Simulation summary

Formula & System & Method & Remark & ΔE$_{ads}$ prior to reaction (< 0 when bound) [eV] \\
\hline
slab of Ge(110) whose top-layer atoms are each capped with one H & etch step (*Ge)(*GeH)2Ge• + Cl2(g) → (*Ge)(*GeH)2GeCl + Cl(g) (the dangling bond taking Cl from Cl2), supercell cross-section 1.36 nm² & HSE06-D3(BJ)//r2SCAN+rVV10 & not checked against measurements; without the halogen atom's spin-orbit coupling & -0.24 \\